When the reaction HfCl4 → HfCl3* + Cl* on (0001) surface of wurtzite CoO bearing 5.7 bridging OH groups per square nanometre, representing cobalt native oxide (1.40 nm² supercell) is calculated with r²SCAN+rVV10 (remark: not checked against measurements), the ΔE$_r$ for forming the adsorbed products from the non-interacting reactants, with the surface annealed is -3.60 eV.

We ran optB88-vdW//rev-vdW-DF2 on the reaction Mo(C2H5)I3* → Mo(C2H4)I3* + H* on Mo(110) (remark: this method puts whole depositions too far uphill) and found that its energy of reaction with all species adsorbed separately is -0.60 eV.

We ran r²SCAN+rVV10 on the reaction Cl* + H* → HCl(g) (recombinative desorption) at two neighbouring rebonded atoms at a step's foot (Si-Cl and Ge-H) on otherwise Cl-covered Si(001)-2×1 with rebonded SB steps (4.73 nm² cell) (remark: not checked against measurements) and found that its reaction energy including product desorption is 2.82 eV, its energy of reaction to the adsorbed products (desorption not included) is 2.36 eV and its product desorption energy is 0.47 eV.

We ran HSE06-D3(BJ)//r²SCAN+rVV10 on the reaction O-H* + Ru(PhEt)(Et-chd) → O-Ru(PhEt)(Et-chd·H)* (Ru(PhEt)(Et-chd) = (1-ethyl-1,4-cyclohexadiene)(ethylbenzene)ruthenium) on amorphous HfO$_2$ with 6.7 OH/nm² (1.19 nm² supercell) (remark: not checked against measurements; a structure isn't fully relaxed; one patch of a glass that a learned potential made) and found that its reaction energy from the separated reactants to the adsorbed products is -0.92 eV.

We ran rev-vdW-DF2 on c-[C(C(C)(CH$_3$))CHCHC(CO)CHCH]* → c-[C(C(C)(CH$_3$))CHCHC(C)CHCH]* + O* on Ru(10$\bar{1}$1) (remark: not checked against measurements) and found that its energy of reaction with all species adsorbed separately is -0.46 eV.

When HCO* → CO* + H* on Al/Sc-terminated Al$_3$Sc(111) is calculated with optB88-vdW//rev-vdW-DF2 (remark: not checked against measurements), the energy of reaction with all species adsorbed separately is 0.21 eV.

We ran HSE06-D3(BJ)//r²SCAN+rVV10 with a ωB97M-V cluster correction on the etch step (*Ge)(*Si)SiF2 + F(g) → (*Si)SiF3 + *Ge• (F• breaking the Si-Ge back bond, from the Si side; once the site has reacted with 1 F2; Ge in place of one of the site's Si neighbours) on Si(100)-(2×1), with one F on each dimer atom (1.18 nm² cell) (remark: not checked against measurements; the path was followed in a higher electronic state) and found that its reaction energy ΔE$_r$ from the isolated reactants to the product is -4.15 eV.

We ran optB88-vdW//rev-vdW-DF2 on bond scission in SiI$_3$CH$_3$* giving CH$_3$* and SiI$_3$* on C49-TiSi$_2$(021) terminated by Si atoms (lattice constants a < c < b) (remark: not checked against measurements; the surface itself rearranges; an adsorbate has partly split) and found that its energy of reaction with all species adsorbed separately is -1.00 eV.

We ran r²SCAN+rVV10//rev-vdW-DF2 on the reaction CH2CH* → CH2* + CH* on Si-terminated ZrSi2(021) (axes c < a < b) (remark: not checked against measurements) and found that its energy of reaction with all species adsorbed separately is -0.27 eV.

We ran RPBE//rev-vdW-DF2 on the dissociation of adsorbed CCCHO into adsorbed CCCO and H on Cu(111) (remark: not checked against measurements) and found that its energy of reaction with all species adsorbed separately is -0.09 eV.

We ran r²SCAN+rVV10//rev-vdW-DF2 on the reaction CH3C(CH)O* + O* → CH3C(C)O* + OH* on Rh(111) (remark: not checked against measurements; the slab's lower magnetic state isn't used) and found that its energy of reaction with all species adsorbed separately is 0.20 eV.

We ran optB88-vdW//rev-vdW-DF2 on the reaction SiN(CH3)2* + H* → HN(CH3)2* + Si* on Ni/Si-terminated NiSi(111) (remark: not checked against measurements) and found that its energy of reaction with all species adsorbed separately is -0.05 eV.

When the reaction Si-O + HF → Si-F + H-O of one molecule with one Si-O bond in Si$_{32}$P$_4$O$_{74}$ model of phosphosilicate glass with one phosphorus atom per eight silicon atoms (one bond selected for low E$_{TS}$, r = 1.62 Å, CN(attacked Si) = 4 O, CN(leaving O) = 2 Si, θ(Si–O–Si) = 132°) is calculated with r²SCAN+rVV10 (remark: this method missed its lab check on reaction energies; the glass is a bond-switching model), the energy change on reaction, starting from the free gas and the gas-free glass (negative when favoured) is -0.64 eV.

We ran RPBE//rev-vdW-DF2 on the reaction TiF$_4$* + H* → TiF$_3$* + HF* on Al-terminated γ-TiAl(110) (remark: this method puts whole depositions too far uphill; may include the slab's own magnetism) and found that its energy of reaction with all species adsorbed separately is 2.24 eV.

We ran r²SCAN+rVV10//rev-vdW-DF2 on the surface reaction cyclo[CCCHCHCHCH]* → cyclo[CCCCHCHCH]* + H* over the Al-terminated (110) plane of Al$_3$Ti (remark: not checked against measurements) and found that its energy of reaction with all species adsorbed separately is 0.51 eV.

When the reaction Cu(hfac)2* → Cu(hfac)* + hfac* on Al-terminated θ-CuAl2(001) (hfac: hexafluoroacetylacetonate) is calculated with RPBE//rev-vdW-DF2 (remark: this method puts whole depositions too far uphill; the surface itself rearranges), the energy of reaction with all species adsorbed separately is -1.08 eV.

We ran optB88-vdW//r²SCAN+rVV10 on the reaction B2H6 → B2H5* + H* (in which further bonds part too, opening one of the surface's Si-O bonds) on dehydrated amorphous SiO$_2$ with 1.4 free OH groups per nm² and strained, exposed Si atoms (1.45 nm² supercell) (remark: not checked against measurements; one patch of a glass that a learned potential made; other bonds change too; the slab has a lower form) and found that its reaction energy from the separated reactants to the adsorbed products is -1.68 eV.

When the reaction CH3* + H* → CH2* + H2(g) (elimination from an adsorbed fragment; the group's H leaves with the other site's H) at two neighbouring top atoms (C-CH3 and C-H) on otherwise H-covered 4H-SiC(000-1) (0.98 nm² cell) is calculated with rev-vdW-DF2//r²SCAN+rVV10 (remark: not checked against measurements), the energy of the separated products relative to the initial state is 3.98 eV, the reaction energy (to the adsorbed products, before desorption) is 3.90 eV and the gaseous product desorption energy is 0.08 eV.

We ran r²SCAN+rVV10//rev-vdW-DF2 on the reaction SiH$_3$SiH$_2$SiH$_2$* → SiH$_3$SiH$_2$* + SiH$_2$* on Si-terminated MnP-type RhSi(011) (axes b < a < c) (remark: not checked against measurements; an adsorbate has partly split) and found that its energy of reaction with all species adsorbed separately is -0.70 eV.

When the reaction APTES → C9H22NO3Si* + H* (by C-H scission; APTES = (3-aminopropyl)triethoxysilane) on W(110) (clean surface) (1.13 nm² supercell) is calculated with rev-vdW-DF2//r²SCAN+rVV10 (remark: not checked against measurements), the ΔE$_r$ for forming the adsorbed products from the non-interacting reactants, with the surface annealed is -3.02 eV.

When the reaction MoO2Cl2 → MoOCl2* + O* (dissociative adsorption) on clean platinum (111) surface (1.07 nm² surface cell) is calculated with r²SCAN+rVV10 (remark: not checked against measurements; its electronic state is in doubt), the reaction energy at the most stable site found, from separated reactants to product is -0.95 eV.

When the reaction MoH2Cp2* + H* → MoH2(Cp)* + CpH* on Si-terminated Mo3Si(110) is calculated with rev-vdW-DF2 (remark: this method puts whole depositions too far uphill), the energy of reaction with all species adsorbed separately is -1.61 eV.

When the dissociation of adsorbed CH$_3$C(O)NCH into adsorbed CH$_3$C(O)NC and H on Co(0001) is calculated with RPBE//rev-vdW-DF2 (remark: not checked against measurements), the energy of reaction with all species adsorbed separately is -0.44 eV.

When the reaction SiF3CH3* → SiF2CH3* + F* on Ir(111) is calculated with optB88-vdW//rev-vdW-DF2 (remark: not checked against measurements), the energy of reaction with all species adsorbed separately is 0.72 eV.

When SiH$_2$OC(CH$_3$)(CHC(CH$_3$)(O))_ad → SiHOC(CH$_3$)(CHC(CH$_3$)(O))_ad + H_ad on RuSi(110) (CsCl prototype, Ru/Si termination) is calculated with rev-vdW-DF2 (remark: not checked against measurements), the energy of reaction with all species adsorbed separately is 0.16 eV.

When O atom transfer from adsorbed WO$_2$I to the Si-terminated (112) surface of tetragonal WSi$_2$, leaving WOI* is calculated with rev-vdW-DF2 (remark: this method puts whole depositions too far uphill; the surface itself rearranges), the energy of reaction with all species adsorbed separately is 0.11 eV.

We ran ωB97M-V//r²SCAN+rVV10 on the reaction N-H* + Ge2H6 → N-GeH2(GeH3)* + H2 on amorphous Si$_3$N$_4$ surface with 4.3 NH$_2$ nm⁻² and 4.3 NH nm⁻² (1.16 nm² supercell) (remark: not checked against measurements; its edge-sharing tetrahedra may be unusually reactive; one patch of a glass that a learned potential made; the slab has a lower form) and found that its reaction energy from the separated reactants to the adsorbed products is -0.20 eV, its overall energy change of reaction from isolated reactants to isolated products is -0.06 eV and its by-product desorption energy is 0.14 eV.

We ran rev-vdW-DF2 on CH$_3$OH* → CH$_3$O* + H* on Al/Ni-terminated NiAl(110) (remark: not checked against measurements) and found that its energy of reaction with all species adsorbed separately is -0.56 eV.

We ran ωB97M-V//r²SCAN+rVV10 on the ligand transfer F* + SnCl4 → Cl* + SnFCl3, which hands Cl to a top Al atom (originally bonded to 5 F) on 5-coordinate surface site on α-AlF$_3$(01$\bar{1}$2) (1.92 nm² surface cell) (remark: not checked against measurements; the ligand ends on another atom) and found that its ΔE$_r$ from isolated reactants to desorbed products is 0.67 eV.

When the reaction Si-F + HCl → Si-Cl + HF of one molecule with one Si-F bond in fluorosilicate glass (SiOF) with 7 atomic percent fluorine (model composition Si$_{36}$F$_8$O$_{68}$) (cleavage of one 1.58 Å bond chosen for a low-lying product, between an attacked Si bonded to 1 F and 3 O and a leaving F bonded to 1 Si) is calculated with PBE0-D3(BJ) on r²SCAN+rVV10 geometries (remark: the same calculation in r2SCAN+rVV10 missed its lab check on reaction energies; the glass is a bond-switching model), the reaction energy (relative to the gas-phase molecule and pristine glass, by-product in the gas phase, negative if exothermic) is 0.35 eV.

When the reaction SiICH2CHCH2* → SiCH2CHCH2* + I* on Si-terminated NiSi2(111) is calculated with RPBE//rev-vdW-DF2 (remark: not checked against measurements), the energy of reaction with all species adsorbed separately is -0.04 eV.

We ran rev-vdW-DF2 on the reaction MoCpN* → Mo(Cp)* + N* on Mo/N-terminated β-Mo2N(001) (remark: this method puts whole depositions too far uphill) and found that its energy of reaction with all species adsorbed separately is 0.10 eV.